Computed values

Within r2SCAN ΔSCF on r2SCAN+rVV10 geometries, a C atom (in a molecule with no bond to the surface; bonded to 2 C and F; one of 2 alike) of intact adsorbed hexafluorobutadiene on non-crystalline SiO2 carrying 4.1 OH per nm² of surface (coverage 0.69 per nm²) (remark: its lab check passed, but had no case like this; one small patch, and a learned potential made the glass; the surface is metastable, as it has a lower form) is found to have a C 1s BE (vs. E_vac of the adsorbate-free surface, one-point calibration to experiment) of 293.40 eV.